First-principles data

DFT (r2SCAN) gives strontium magnesium oxide (Sr4MgO5) in I4/mmm, #139 a volume of 16.0 Å³/atom.

HISS predicts that Lu9ZnGa2 intermetallic in Cmmm, #65 (using the Y9ZnGa2 cell parameters) has a density of states within about 0.4 eV of the Fermi level of 0.790 states/eV per atom.

DFT (r2SCAN) gives ordered In0.5Al0.5As0.75Sb0.25 in Fmm2, #42 an energy of formation of -0.42 eV/atom.

BEEF-vdW gives CdLi2S2Se2Si in Pm, #6 an onset of strong absorption (10 per μm) of 2.990 eV, a reflectance at 589 nm of 20.27 %, a refractive index at 589 nm of 2.637, an extinction coefficient at 589 nm of 0.025, a refractive index at 193 nm of 2.389 and an extinction coefficient at 193 nm of 1.307.

HSE06+D3(BJ) gives C5H13N3O3 in P-1 (+1% biaxial strain in the (001) plane) (remark: doubtful) a mean electron mass of 5.71 m_e.

DFT-LDA predicts that ordered Cd0.4Hg0.4Zn0.2Se in I-4m2, #119 (remark: doubtful: it includes the strain energy of another functional's geometry) has an energy of formation of -0.39 eV/atom.

DFT (r2SCAN) predicts that cubic pyrochlore calcium pyrotantalate (+2% biaxial strain parallel to (001)) has a calculated smallest direct gap of 2.620 eV.

r2SCAN+rVV10 predicts that Co3CuS4Se4 in C2/m, #12 has an energy of formation of -0.33 eV/atom.

r2SCAN+D3(BJ) gives C2Cl4N3P in Cmcm, #63 (at 8 gigapascals) a lattice constant a of 6.242 Å, a lattice constant b of 12.16 Å, a lattice constant c of 7.939 Å, a density of 2.633 g/cm³, a mean distance to the nearest neighbour of 1.544 Å and a shortest distance from Cl to its first shell of neighbours of 1.721 Å.

DFT (PBEsol) predicts that lanthanum platinum aluminum oxide (LaPtAlO6) in P312, #149 (-1% biaxial strain parallel to (10-10)) has a volume of 12.7 Å³/atom.

DFT (PBEsol) gives BaAg2As2 in I4/mmm (+1.6% uniaxial strain along [001], other dimensions held) a calculated band gap of 0.00 eV.

r2SCAN+rVV10 predicts that PdAu4 intermetallic in Immm, #71 has a volume of 16.7 Å³/atom.

HSE12 predicts that silver tetracyanoborate (AgBC4N4) in P-43m, #215 has an onset of strong absorption (10 per μm) of 6.587 eV, a reflectance at 589 nm of 4.857 %, a refractive index at 589 nm of 1.565, an extinction coefficient at 589 nm of 0.000, a refractive index at 193 nm of 2.068 and an extinction coefficient at 193 nm of 0.003.

DFT (PBEsol) predicts that strontium tin lead oxide (Sr8SnPbO12) in R-3, #148 (+2% uniaxial deformation along [11-20]) has an onset of strong absorption (10 per μm) of 3.217 eV, a reflectance at 589 nm of 13.95 %, a refractive index at 589 nm of 2.193, an extinction coefficient at 589 nm of 0.000, a refractive index at 193 nm of 2.288 and an extinction coefficient at 193 nm of 0.820.

hybrid DFT (HSE06) gives NaAlGeSe4 in I-4 (on the lattice of AgAlGeSe4) a calculated smallest direct gap of 3.180 eV.

DFT (PBEsol) gives MoPd12 intermetallic in Im-3, #204 a density of 11.62 g/cm³, a mean distance to the nearest neighbour of 2.627 Å, a lattice constant a of 7.322 Å and a mean distance from the Mo site to its 12 nearest neighbours of 2.627 Å.

As measured, Ar (solid, Fm-3m) at ambient pressure has an exciton binding energy of 2.1 eV (single crystal, n=1 Frenkel exciton) and a refractive index of 1.29 (at 488 nm, 60 K). HSE06+BSE predicts that fcc argon in Fm-3m, #225 (at 3 gigapascals) has a binding energy of the lowest direct exciton of 1.652 eV, an energy of the lowest bright exciton of 9.093 eV and a refractive index at 589 nm with excitons of 1.535.

DFT (r2SCAN) gives KScSe2 in P4/mbm (remark: doubtful: the cell is unstable against strain in DFT) an elastic constant C11 of 47.76 GPa, an elastic constant C12 of 4.53 GPa, an elastic constant C13 of 1.92 GPa, an elastic constant C33 of 115.8 GPa and an elastic constant C44 of -5.71 GPa.

SevenNet-l3i5 (machine-learned potential) predicts that thallium gallium fluoride (TlGaF6) in R-3, #148 has an elastic constant C44 of 38.68 GPa, a Poisson's ratio (Hill average) of 0.163, a longitudinal speed of sound in a polycrystal of 3.293 km/s, a transverse speed of sound in a polycrystal of 2.089 km/s and an elastic Debye temperature of 278.8 K.

rVV10 gives tin molybdenum sulfide (SnMoS4) in Cm, #8 (remark: without LO-TO splitting) a top optical phonon of 399 cm-1.

MACE-MPA-0 (machine-learned potential) gives Y3RhZn2 intermetallic in P4/mmm, #123 a volume of 22.0 Å³/atom.

r2SCAN+D3(BJ)-ATM predicts that iridium tin selenide (IrSnSe4) in P2/m, #10 has an energy of formation of -0.42 eV/atom.

r2SCAN0 gives CsN2Sb in Fd-3m, #227 a calculated smallest direct gap of 2.388 eV and a median energy of the optical transitions of 8.866 eV.

PBEsol0 predicts that mercury aluminum selenide (Hg3Al2Se6) in R3, #146 has a calculated band gap of 1.98 eV.